First-principles data

Calculations on Ni3CdInS2 in R-3m, No. 166 with r²SCAN yield a formation energy per atom of -0.46 eV/atom.

With r²SCAN, we obtain for UTc2 in R-3m a formation energy per atom of -0.04 eV/atom.

With r2SCAN+rVV10, we obtain for CsRb3NaH5 in P4/nmm a formation energy per atom of -0.28 eV/atom.

Calculations on Cu2ZrSI4 in I4/m, No. 87 with r2SCAN+rVV10 yield a formation energy per atom of -0.63 eV/atom.

With r2SCAN+rVV10, we obtain for SrGeSe2 in Cc, No. 9 a formation energy per atom of -1.28 eV/atom.

Calculations on CaCu in Cmcm, No. 63 with r²SCAN yield a formation energy per atom of -0.11 eV/atom.

Calculations on Hg2I2ClF in Cm, No. 8 with HSE06+D3 yield a formation energy per atom of -0.69 eV/atom.

Calculations on Ag5Hg4P8Cl5 in C2/m with r2SCAN+rVV10 yield a formation energy per atom of -0.38 eV/atom.

Calculations on Sr4IrPt3 in Pmma, No. 51 with r2SCAN+rVV10 yield a formation energy per atom of -0.68 eV/atom.

With r²SCAN, we obtain for Ba3CaMoO7 in P2_1, No. 4 a formation energy per atom of -2.80 eV/atom.

With r2SCAN+rVV10, we obtain for Rb2ZrSe3 in Cmcm, No. 63 a formation energy per atom of -1.59 eV/atom.

Calculations on Ti2NbIn in P42/mmc with r2SCAN+rVV10 yield a formation energy per atom of -0.13 eV/atom.

Calculations on AlH3 in R-3c with r²SCAN yield a formation energy per atom of -0.07 eV/atom. Experimentally, it has a formation enthalpy of -11.4 kJ/mol (hexagonal, 298 K).

Calculations on K5Sb2I in I4/mcm, No. 140 with r²SCAN yield a formation energy per atom of -0.82 eV/atom.

Calculations on KNaSbF7 in P3, No. 143 with r2SCAN+rVV10 yield a formation energy per atom of -2.71 eV/atom.

Calculations on TlScSe2 in R-3m, No. 166 with r2SCAN+rVV10 yield a formation energy per atom of -1.46 eV/atom.

Calculations on ZrNb2Os in P4_2/mmc, No. 131 with LDA yield a formation energy per atom of -0.20 eV/atom.

With r2SCAN+rVV10, we obtain for PdPtSn2Se2 in P2_1, No. 4 a formation energy per atom of -0.60 eV/atom.

With r²SCAN, we obtain for RbBa3Ge4 in Pmm2 a formation energy per atom of -0.56 eV/atom.

Calculations on Ta4N5 in I4/m, No. 87 with r²SCAN yield a formation energy per atom of -1.27 eV/atom.

Calculations on CrVO4 in Cmmm with r2SCAN+U yield a formation energy per atom of -2.28 eV/atom.

With r2SCAN+rVV10, we obtain for BrF3 in P2_12_12_1, No. 19 a formation energy per atom of -0.96 eV/atom.

With r2SCAN+U, we obtain for Fe3O4 in P41 a formation energy per atom of -1.66 eV/atom. In experiments on Fe3O4 (cubic, Fd-3m), the formation enthalpy is -1.655 eV/atom.

With r2SCAN+rVV10, we obtain for tetragonal BaNi2P4 a formation energy per atom of -0.77 eV/atom.